Simulation summary

With DFT (r2SCAN), we obtain for Li8ZrO6 in R-3 a crystallographic density D_x of 3.04 g/cm3, an energy above the convex hull of competing phases of -2 meV atom⁻¹ and an atomisation energy per atom of 4.74 eV/atom. Experimentally, Li8ZrO6 (R-3) has a density of 2.99 g/cm³.

Calculations on K2MoF6 in I4/mmm with DFT (r2SCAN) yield a crystallographic density D_x of 3.28 g/cm3 and an atomisation energy per atom of 4.32 eV/atom.

With r2SCAN+rVV10, we obtain for LiBaCl3 in C222_1 a crystallographic density D_x of 3.39 g/cm3 and an atomisation energy per atom of 4.19 eV/atom.

With DFT (r2SCAN), we obtain for Ni3Bi in P6_3/mmc a crystallographic density D_x of 11.54 g/cm3, an energy above the convex hull of competing phases of 214 meV atom⁻¹, an atomisation energy per atom of 3.85 eV/atom and a N(E_F) of 0.87 per eV per atom.

With DFT (r2SCAN), we obtain for CsCeS2 in R-3m a crystallographic density D_x of 4.36 g/cm3, an energy above the convex hull of competing phases of -156 meV atom⁻¹ and an atomisation energy per atom of 4.77 eV/atom.

With r2SCAN+rVV10, we obtain for Al3H9S2O15 in R3m a crystallographic density D_x of 2.75 g/cm3, an energy above the convex hull of competing phases of 3 meV atom⁻¹ and an atomisation energy per atom of 4.62 eV/atom.

With DFT (r2SCAN), we obtain for BaLu2ZnO5 in I4/mcm a crystallographic density D_x of 8.94 g/cm3, an energy above the convex hull of competing phases of 55 meV atom⁻¹ and an atomisation energy per atom of 6.03 eV/atom.

Calculations on Gd2Pd2In in P4/mbm with DFT (r2SCAN) yield a crystallographic density D_x of 9.50 g/cm3, an energy above the convex hull of competing phases of -15 meV atom⁻¹, an atomisation energy per atom of 4.60 eV/atom and a N(E_F) of 0.51 per eV per atom.

With r2SCAN+D4, we obtain for (PHClF)(PCl2F) in P1 a crystallographic density D_x of 1.92 g/cm3 and an energy above the convex hull of competing phases of 109 meV atom⁻¹.

With DFT (r2SCAN), we obtain for LaSBr in P2_1/c a crystallographic density D_x of 4.61 g/cm3, an energy above the convex hull of competing phases of -15 meV atom⁻¹ and an atomisation energy per atom of 5.19 eV/atom. In experiments on LaSBr (CeSI type, orthorhombic, Pbca), the density is 4.72 g/cm³ (X-ray density).

Calculations on Sr2Cu2S3 in R-3m (no spin) with DFT-PBE yield a crystallographic density D_x of 4.44 g/cm3 and an atomisation energy per atom of 4.04 eV/atom.

Calculations on RbGdSe2 in R-3m with DFT-PBE yield a crystallographic density D_x of 5.22 g/cm3, an energy above the convex hull of competing phases of -165 meV atom⁻¹ and an atomisation energy per atom of 4.18 eV/atom.

With r2SCAN+rVV10, we obtain for HgRuBr2F4 in C2/m a crystallographic density D_x of 6.32 g/cm3, an energy above the convex hull of competing phases of 4 meV atom⁻¹ and an atomisation energy per atom of 3.16 eV/atom.

With DFT (r2SCAN), we obtain for CsCu3Te2 in P-3m1 a crystallographic density D_x of 4.68 g/cm3, an energy above the convex hull of competing phases of 109 meV atom⁻¹ and an atomisation energy per atom of 3.15 eV/atom.

With DFT-PBE, we obtain for LiVO3 in R3c a crystallographic density D_x of 3.58 g/cm3, an energy above the convex hull of competing phases of 89 meV atom⁻¹ and an atomisation energy per atom of 5.58 eV/atom. As measured, LiVO3 (monoclinic, C2/c) has a density of 3.0005 g/cm³.

Calculations on ZnIn2S4 in I-42d with DFT-PBE yield a crystallographic density D_x of 4.17 g/cm3, an energy above the convex hull of competing phases of 56 meV atom⁻¹ and an atomisation energy per atom of 3.15 eV/atom. Measurements on ZnIn2S4 ((III)a layered polytype, R3m) find a density of 4.38 g/cm³.